Calculated properties

Ga_Si substitutional defect near the SiO$_{2}$/Al$_{0.25}$Ga$_{0.75}$N interface, polar-face model, amorphous SiO$_{2}$ on Al$_{0.25}$Ga$_{0.75}$N(000$\bar{1}$) (N face), interface no. 2, 1.2 Å from the interface into the SiO$_{2}$, nearest neighbours 1 N + 3 O by hybrid DFT (HSE06) (remark: one site in one model; includes a wider rearrangement of the stack; involves a charge at which the stack's own anions bond to each other; this method missed its lab check) -> +1/-1 CTL relative to the Al$_{0.25}$Ga$_{0.75}$N VBM 1.47 eV, (+1/-1) charge transition level below the CBM of Al$_{0.25}$Ga$_{0.75}$N 2.25 eV, (+1/-1) charge transition level above the a-SiO$_{2}$ VBM 2.33 eV, energy from the +1/-1 transition level up to the amorphous SiO$_{2}$ CBM 5.14 eV
N dangling bond back-bonded to two Si with F added, near the interface of Si$_{3}$N$_{4}$ with the polar faces of Al$_{0.25}$Ga$_{0.75}$N, 3.3 Å into amorphous Si$_{3}$N$_{4}$ from interface 1 (metal-polar Al$_{0.25}$Ga$_{0.75}$N(0001)/Si$_{3}$N$_{4}$) by DFT (r2SCAN) (remark: one site in one model; one charge is only metastable; the glass itself may hold the carrier; a lower structure may be missing; the passivant doesn't stay bonded at the defect; the defect moves or rebonds away from this site; a nearby site is lower; a lower state of another sort isn't counted; the same calculation in HSE06 missed its lab check) -> 0/-1 CTL relative to the Al$_{0.25}$Ga$_{0.75}$N VBM 0.64 eV
O vacancy with added H near the Al$_{2}$O$_{3}$/Al$_{0.25}$Ga$_{0.75}$N(0001) interface, Al$_{2}$O$_{3}$/Al$_{0.25}$Ga$_{0.75}$N interface #1 (Ga-polar, (0001)), 0.8 Å on the amorphous Al$_{2}$O$_{3}$ side by HISS (remark: one site in one model; the passivant doesn't stay bonded at the defect; a nearby site is lower; a lower state of another sort isn't counted; the same calculation in HSE06 missed its lab check) -> +3/+1 CTL relative to the Al$_{0.25}$Ga$_{0.75}$N VBM 1.83 eV